When the (010) facet of Ti2SiTe6 in C2/m, #12 (7.3 Å thick film) is calculated with PET-OMat-S (machine-learned potential), the surface energy is 0.27 J/m2.
We ran PBEsol+D3(BJ) on a S substitutional on N in willemite-II Si3N4 (1-in-16 replacement) (remark: doubtful) and found that its net spin moment of the cell is 0.145 μB and its largest spin moment on one atom is 0.013 μB.
When neutral interstitial C in Na2Au in I4/mcm, #140 (24 atoms/cell) is calculated with PBEsol, the density of states within about 0.4 eV of the Fermi level is 0.326 states/eV per atom.
When BaGa5 in P6/mmm is calculated with SevenNet-0 (machine-learned potential), the bulk modulus is 39 GPa.
When a (0001)-oriented film of AgMg3 (thickness: approx. 12 Å) is calculated with PBEsol (remark: doubtful), the density of states within about 0.2 eV of the Fermi level is 0.410 states/eV per atom.
When a C substitutional on N (site 1 of 3) in Sc4YAlN6 in C2, #5 (4.17% C doping) is calculated with PBE, the lattice constant a is 5.556 Å, the lattice constant b is 9.633 Å, the lattice constant c is 5.554 Å, the mean distance from the doped site to its 6 nearest neighbours is 2.277 Å and the change in volume per atom is 0.508 %.
When a neutral Nb-on-W antisite in NbWMo in P3m1 (27-atom cell) is calculated with PBEsol, the density of states within about 0.4 eV of the Fermi level is 0.516 states/eV per atom.
We ran LAK on an O substitutional on N in Zr3CN2 in I4/mmm, #139 (25% O doping) and found that its density of states within about 0.4 eV of the Fermi level is 0.268 states/eV per atom.
We ran PBE on W2C in P-31m, #162 and found that its lattice constant a is 5.241 Å and its lattice constant c is 4.774 Å. As measured, it has a = 5.185, c = 4.723 Å (ε-Fe2N type, powder, sintered at 1920 K, composition about WC0.43-0.45, neutron diffraction).
When BaPt5 in P6/mmm, #191 is calculated with MACE-MPA-0 (machine-learned potential), the volume is 20.0 Å³/atom.
We ran LDA on an In substitutional on Pb in PbSnS3 in R3m, #160 (25% In-doped, at a (0001) biaxial strain of +0.8% (ordered structure's axes)) and found that its density of states within about 0.4 eV of the Fermi level is 0.244 states/eV per atom.
When the (100) facet of Ni2InBi in Pmn21, #31 (6.0 Å thick film) is calculated with optB88-vdW, the surface energy is 1.16 J/m2.
We ran HSE06@PBE on the (10-10) facet of w-BN in P63mc, #186 (8.8 Å thick film) and found that its electron affinity is 1.99 eV. When BN (cubic, F-43m) is measured, the electron affinity is -0.3 eV.
When the (11-20) facet of WC-type MoP (6.4 Å thick film) is calculated with PBE, the density of states within about 0.2 eV of the Fermi level is 0.753 states/eV per atom.
We ran rev-vdW-DF2 on a free-standing 2D crystal of α-MoO3 in Pnma, #62 (layer count 1) and found that its cleavage energy is 0.28 J/m2.
When SnSi3Ge3C in Cm, #8 is calculated with r²SCAN, the mean distance from Ge to its 4 nearest neighbours is 2.387 Å and the mean distance from C to its 4 nearest neighbours is 2.090 Å.